| compound | symmetry | system | theory | remark | result |
|---|---|---|---|---|---|
| Ba4AlGaTe8 | Pm | - | HISS | - | volume per atom 37.0 Å^3/atom |
| Hf₃N₄ | C2/m, No. 12 | -2.25% (001) biaxial strain, out-of-plane dimension fixed | PBEsol | doubtful | ⟨ε∞⟩ 10.64; orientationally averaged refractive index in the long-wavelength limit 3.262 |